Relaxed structures from a DFT study of a recoiling Mo atom in MoS2; 2H polytype, bonded to 6 S, 150-atom cell at 0 K, at r2SCAN+rVV10's lattice, 38° from pointing at a bonded neighbour, on a line that passes 1.5 Å from the S atom 1.9 Å ahead

They can include metastable forms, forms that only their symmetry keeps from distorting, and reference structures, such as a clean host or a free molecule. Many lattices were held, and may come from another functional. Learned potentials proposed many of the starting structures, and made any amorphous part.

A supercell after a recoil (50 Mo and 100 S atoms), relaxed in r2SCAN:
150
Lattice="6.3464 5.4961 -12.4355 1.5866 8.2442 12.4355 15.8659 0 0" pbc="T T T"
S 20.302 6.172 -11.019
S 10.93 6.278 -10.881
S 14.088 6.282 -10.889
S 17.212 6.274 -10.901
S 7.715 6.277 -10.748
Mo 20.304 4.426 -9.564
Mo 17.173 4.428 -9.394
Mo 7.865 4.462 -9.357
Mo 10.94 4.427 -9.335
Mo 14.071 4.433 -9.346
Mo 18.83 7.041 -9.345
Mo 9.374 7.198 -9.304
Mo 12.519 7.192 -9.33
Mo 15.666 7.183 -9.323
S 21.653 6.941 -8.153
S 9.376 3.502 -7.769
S 12.509 3.516 -7.779
S 15.64 3.511 -7.801
S 18.772 3.56 -7.841
S 6.082 3.78 -7.841
S 17.253 6.203 -7.775
S 10.966 6.262 -7.773
S 14.09 6.263 -7.779
S 7.942 6.205 -7.674
Mo 20.231 5.547 -7.279
S 4.58 4.531 -4.731
S 7.776 4.485 -4.685
S 10.937 4.479 -4.668
S 14.095 4.474 -4.673
S 17.257 4.473 -4.695
S 6.19 7.239 -4.662
S 9.355 7.229 -4.658
S 12.516 7.223 -4.663
S 15.682 7.224 -4.679
S 18.875 7.217 -4.701
S 7.765 9.977 -4.656
S 10.928 9.968 -4.658
S 14.096 9.968 -4.67
S 17.27 9.974 -4.68
S 20.455 9.979 -4.671
Mo 2.989 3.566 -3.159
Mo 6.175 3.567 -3.162
Mo 9.346 3.559 -3.125
Mo 12.517 3.557 -3.114
Mo 15.686 3.556 -3.13
Mo 4.591 6.326 -3.126
Mo 7.763 6.307 -3.116
Mo 10.934 6.306 -3.107
Mo 14.105 6.303 -3.117
Mo 17.278 6.302 -3.141
Mo 6.174 9.062 -3.112
Mo 9.345 9.056 -3.101
Mo 12.517 9.054 -3.109
Mo 15.689 9.053 -3.124
Mo 18.863 9.055 -3.137
S 2.998 1.743 -1.589
S 6.166 1.745 -1.593
S 9.335 1.727 -1.574
S 12.513 1.725 -1.563
S 15.695 1.731 -1.57
S 4.583 4.475 -1.609
S 7.746 4.465 -1.579
S 10.929 4.468 -1.56
S 14.111 4.47 -1.562
S 17.281 4.472 -1.587
S 6.173 7.225 -1.56
S 9.345 7.219 -1.552
S 12.523 7.219 -1.557
S 15.699 7.217 -1.574
S 18.859 7.223 -1.583
S 7.755 9.978 -1.552
S 10.932 9.977 -1.555
S 14.107 9.974 -1.566
S 17.278 9.968 -1.577
S 20.438 9.966 -1.57
S 6.159 9.033 1.549
S 15.655 9.001 1.546
S 18.825 8.987 1.545
S 10.974 11.739 1.53
S 17.191 11.738 1.508
S 20.298 11.676 1.464
S 7.805 11.82 1.508
S 14.086 11.756 1.537
S 2.955 3.522 1.581
S 6.158 3.537 1.559
S 9.343 3.532 1.567
S 12.548 3.473 1.608
S 17.242 6.248 1.583
S 4.565 6.28 1.562
S 7.743 6.284 1.567
S 10.911 6.258 1.578
S 14.079 6.273 1.57
S 9.304 9.035 1.573
S 12.493 9.003 1.558
S 15.644 3.418 1.769
Mo 4.566 4.449 3.115
Mo 7.745 4.447 3.114
Mo 10.93 4.418 3.128
Mo 6.153 7.207 3.116
Mo 9.321 7.198 3.124
Mo 12.492 7.189 3.125
Mo 15.658 7.194 3.122
Mo 18.836 7.188 3.116
Mo 10.918 9.934 3.111
Mo 14.082 9.933 3.102
Mo 17.237 9.926 3.091
Mo 20.416 9.911 3.089
Mo 7.703 9.994 3.103
Mo 17.249 4.439 3.161
Mo 14.11 4.479 3.153
S 12.536 3.416 4.644
S 3.004 3.526 4.679
S 6.161 3.53 4.66
S 9.333 3.519 4.667
S 4.568 6.285 4.665
S 7.736 6.282 4.668
S 10.911 6.262 4.675
S 14.073 6.309 4.694
S 17.254 6.296 4.683
S 12.496 9.023 4.663
S 15.664 9.029 4.662
S 18.83 9.023 4.651
S 6.146 9.053 4.659
S 9.294 9.064 4.654
S 15.672 3.653 4.817
S 4.577 9.967 7.74
S 7.759 9.969 7.737
S 2.993 7.217 7.766
S 6.165 7.218 7.759
S 9.339 7.219 7.756
S 12.516 7.222 7.763
S 15.69 7.221 7.771
S 10.935 9.971 7.756
S 14.104 9.97 7.766
S 17.268 9.964 7.757
Mo 1.411 6.311 9.327
Mo 4.582 6.31 9.321
Mo 7.754 6.309 9.313
Mo 10.926 6.307 9.311
Mo 14.101 6.308 9.319
Mo 2.996 9.058 9.306
Mo 6.169 9.064 9.296
Mo 9.341 9.058 9.3
Mo 12.515 9.055 9.314
Mo 15.688 9.054 9.32
S 3 7.238 10.874
S 6.17 7.239 10.863
S 9.339 7.231 10.86
S 12.509 7.224 10.867
S 15.684 7.224 10.876

A supercell after a recoil (50 Mo and 100 S atoms), relaxed in r2SCAN:
150
Lattice="6.3464 5.4961 -12.4355 1.5866 8.2442 12.4355 15.8659 0 0" pbc="T T T"
S 7.717 6.209 -10.836
S 10.891 6.249 -10.82
S 14.067 6.252 -10.777
S 17.265 6.266 -10.786
S 20.939 6.582 -10.049
Mo 7.717 4.35 -9.297
Mo 10.878 4.431 -9.254
Mo 9.223 7.136 -9.346
Mo 12.461 7.191 -9.257
Mo 14.043 4.456 -9.169
Mo 17.271 4.476 -9.187
Mo 20.547 4.457 -9.196
Mo 15.652 7.191 -9.235
Mo 18.824 7.249 -9.222
S 7.464 6.231 -7.8
Mo 21.013 7.098 -7.768
S 6.173 3.481 -7.672
S 9.298 3.508 -7.71
S 12.44 3.531 -7.659
S 18.899 3.586 -7.655
S 10.809 6.289 -7.742
S 14.042 6.314 -7.67
S 17.266 6.306 -7.667
S 15.665 3.545 -7.626
S 7.756 4.438 -4.663
S 4.594 4.466 -4.653
S 10.907 4.456 -4.683
S 14.131 4.475 -4.702
S 17.304 4.469 -4.669
S 6.114 7.209 -4.691
S 9.321 7.198 -4.699
S 12.494 7.197 -4.702
S 15.693 7.187 -4.698
S 7.74 9.943 -4.694
S 10.906 9.948 -4.704
S 14.075 9.944 -4.708
S 18.872 7.225 -4.647
S 17.267 9.962 -4.636
S 20.431 10.002 -4.628
Mo 12.489 9.028 -3.154
Mo 6.175 3.546 -3.097
Mo 9.341 3.543 -3.099
Mo 3.008 3.55 -3.105
Mo 12.549 3.598 -3.149
Mo 15.713 3.564 -3.128
Mo 4.575 6.29 -3.094
Mo 7.743 6.289 -3.141
Mo 10.912 6.292 -3.142
Mo 14.097 6.294 -3.149
Mo 17.274 6.292 -3.118
Mo 6.156 9.047 -3.12
Mo 9.329 9.029 -3.146
Mo 15.647 8.995 -3.15
Mo 18.85 9.048 -3.074
Mo 17.153 11.716 -3
S 3.005 1.712 -1.554
S 15.734 1.739 -1.569
S 12.639 1.879 -1.554
S 7.759 4.479 -1.556
S 10.94 4.483 -1.576
S 14.125 4.497 -1.581
S 17.281 4.471 -1.556
S 6.175 7.214 -1.571
S 9.328 7.206 -1.587
S 12.498 7.206 -1.594
S 15.66 7.186 -1.577
S 17.169 9.811 -1.552
S 10.913 9.945 -1.595
S 14.055 9.93 -1.595
S 7.768 9.954 -1.588
S 12.483 12.693 -1.573
S 6.16 1.718 -1.535
S 9.36 1.725 -1.517
S 4.587 4.461 -1.541
S 18.854 7.199 -1.542
S 20.463 9.97 -1.533
S 15.514 12.682 -1.546
S 18.028 12.206 -0.747
S 2.936 3.491 1.539
S 6.133 3.505 1.6
S 9.323 3.516 1.643
S 12.494 3.515 1.624
S 15.637 3.661 1.565
S 10.896 6.245 1.634
S 4.537 6.283 1.592
S 7.718 6.265 1.608
S 14.049 6.315 1.616
S 17.249 6.375 1.581
S 6.115 9.034 1.626
S 9.312 9.001 1.614
S 12.498 9.022 1.635
S 10.922 11.729 1.595
S 7.72 11.757 1.606
S 15.662 9.066 1.662
S 18.832 9.093 1.653
S 14.084 11.772 1.667
S 20.487 11.852 1.709
S 17.212 11.768 1.804
Mo 17.234 4.497 3.042
Mo 4.52 4.423 3.12
Mo 7.707 4.435 3.166
Mo 10.905 4.428 3.206
Mo 14.043 4.491 3.16
Mo 6.124 7.183 3.155
Mo 9.305 7.173 3.17
Mo 12.474 7.194 3.185
Mo 15.644 7.216 3.175
Mo 18.841 7.227 3.163
Mo 7.72 9.917 3.169
Mo 10.9 9.921 3.174
Mo 14.063 9.944 3.215
Mo 20.429 9.973 3.212
Mo 17.244 9.937 3.264
S 2.884 3.496 4.624
S 6.09 3.534 4.702
S 9.289 3.532 4.733
S 15.687 3.614 4.651
S 4.538 6.246 4.691
S 7.704 6.267 4.712
S 10.887 6.268 4.737
S 14.064 6.296 4.735
S 17.251 6.275 4.678
S 6.14 9.004 4.724
S 9.308 9.001 4.72
S 12.465 9.014 4.746
S 12.552 3.502 4.826
S 15.639 9.011 4.773
S 18.863 9.025 4.766
S 3.027 7.227 7.73
S 6.155 7.227 7.741
S 9.345 7.206 7.805
S 15.727 7.228 7.76
S 7.785 9.948 7.799
S 10.955 9.933 7.821
S 4.61 9.974 7.768
S 14.133 9.981 7.767
S 17.314 9.977 7.755
S 12.5 7.207 8.013
Mo 1.471 6.295 9.279
Mo 4.582 6.289 9.288
Mo 7.697 6.281 9.289
Mo 3.025 9.05 9.308
Mo 6.173 9.041 9.325
Mo 15.747 9.074 9.31
Mo 14.239 6.327 9.391
Mo 9.346 9.027 9.376
Mo 12.61 9.147 9.401
S 3.034 7.209 10.854
S 15.893 7.231 10.875
S 13.305 7.662 11.185

A supercell after a recoil (50 Mo and 100 S atoms), relaxed in r2SCAN:
150
Lattice="6.3464 5.4961 -12.4355 1.5866 8.2442 12.4355 15.8659 0 0" pbc="T T T"
S 20.246 6.095 -11.19
S 17.197 6.24 -10.953
S 10.882 6.301 -10.86
S 14.067 6.291 -10.873
S 7.697 6.297 -10.844
Mo 17.258 4.438 -9.364
Mo 20.423 4.425 -9.447
Mo 18.853 7.099 -9.427
Mo 7.713 4.403 -9.346
Mo 10.885 4.462 -9.316
Mo 14.077 4.456 -9.33
Mo 9.283 7.233 -9.317
Mo 12.493 7.199 -9.31
Mo 15.688 7.188 -9.342
Mo 21.125 7.271 -7.985
S 9.297 3.545 -7.768
S 15.68 3.546 -7.792
S 6.09 3.578 -7.817
S 12.487 3.552 -7.772
S 18.886 3.601 -7.816
S 17.323 6.248 -7.823
S 7.518 6.296 -7.802
S 10.868 6.295 -7.766
S 14.099 6.281 -7.774
S 4.535 4.449 -4.686
S 7.713 4.444 -4.701
S 10.892 4.453 -4.691
S 14.066 4.455 -4.681
S 17.235 4.452 -4.679
S 6.089 7.2 -4.719
S 9.306 7.204 -4.698
S 12.477 7.203 -4.678
S 15.645 7.2 -4.673
S 18.81 7.194 -4.68
S 14.063 9.948 -4.67
S 17.231 9.947 -4.675
S 7.728 9.954 -4.686
S 10.895 9.951 -4.676
S 20.395 9.956 -4.687
Mo 7.709 6.284 -3.164
Mo 6.125 9.036 -3.152
Mo 2.956 3.535 -3.126
Mo 6.129 3.537 -3.136
Mo 9.302 3.539 -3.14
Mo 12.476 3.539 -3.134
Mo 15.65 3.538 -3.125
Mo 4.533 6.279 -3.133
Mo 10.885 6.283 -3.137
Mo 14.06 6.283 -3.124
Mo 17.231 6.281 -3.123
Mo 9.303 9.029 -3.132
Mo 12.476 9.031 -3.121
Mo 15.649 9.03 -3.119
Mo 18.821 9.031 -3.127
S 2.959 1.705 -1.568
S 6.134 1.712 -1.574
S 9.304 1.713 -1.579
S 12.472 1.71 -1.583
S 15.649 1.706 -1.572
S 4.546 4.452 -1.577
S 7.715 4.464 -1.594
S 10.885 4.453 -1.583
S 14.058 4.452 -1.575
S 17.237 4.451 -1.571
S 6.131 7.201 -1.604
S 9.288 7.191 -1.591
S 12.466 7.195 -1.573
S 15.645 7.197 -1.568
S 18.822 7.198 -1.574
S 7.711 9.94 -1.585
S 10.885 9.943 -1.57
S 14.062 9.946 -1.566
S 17.238 9.947 -1.57
S 20.415 9.945 -1.584
S 9.304 12.695 -1.569
S 12.478 12.698 -1.565
S 21.996 12.687 -1.586
S 15.754 3.719 1.528
S 17.293 6.357 1.55
S 18.857 9.053 1.543
S 7.76 11.722 1.512
S 20.411 11.731 1.502
S 10.914 11.77 1.546
S 17.233 11.775 1.537
S 6.186 3.535 1.577
S 9.378 3.541 1.58
S 12.574 3.533 1.59
S 3.016 3.552 1.566
S 10.939 6.235 1.6
S 4.597 6.289 1.564
S 7.773 6.268 1.581
S 14.1 6.31 1.575
S 6.166 9.007 1.555
S 9.347 8.994 1.57
S 12.499 9.026 1.571
S 15.666 9.051 1.556
S 14.063 11.794 1.563
S 15.276 1.657 2.354
Mo 7.776 4.44 3.135
Mo 4.594 4.458 3.121
Mo 17.337 4.537 3.102
Mo 6.176 7.193 3.121
Mo 9.353 7.178 3.14
Mo 12.519 7.201 3.135
Mo 15.685 7.237 3.122
Mo 18.877 7.247 3.106
Mo 7.744 9.931 3.097
Mo 10.915 9.949 3.117
Mo 14.082 9.962 3.114
Mo 17.262 9.962 3.1
Mo 20.442 9.956 3.095
Mo 10.977 4.399 3.151
Mo 14.159 4.54 3.184
S 12.687 3.357 4.707
S 2.992 3.544 4.665
S 6.174 3.531 4.678
S 9.37 3.498 4.678
S 10.95 6.248 4.69
S 4.584 6.298 4.669
S 7.761 6.274 4.685
S 14.107 6.357 4.71
S 17.313 6.363 4.664
S 6.161 9.039 4.661
S 9.33 9.033 4.672
S 12.501 9.048 4.673
S 15.681 9.068 4.666
S 18.864 9.076 4.66
S 15.781 3.828 4.827
S 2.967 7.203 7.76
S 6.134 7.199 7.765
S 9.303 7.198 7.762
S 12.471 7.201 7.755
S 15.654 7.203 7.753
S 4.546 9.946 7.76
S 7.716 9.944 7.754
S 10.889 9.945 7.751
S 14.065 9.947 7.753
S 17.24 9.949 7.76
Mo 1.376 6.283 9.305
Mo 4.547 6.284 9.316
Mo 7.718 6.284 9.318
Mo 10.89 6.284 9.313
Mo 14.061 6.284 9.302
Mo 2.96 9.032 9.314
Mo 6.133 9.033 9.314
Mo 9.304 9.034 9.309
Mo 12.475 9.033 9.305
Mo 15.65 9.033 9.308
S 9.306 7.205 10.868
S 12.479 7.201 10.86
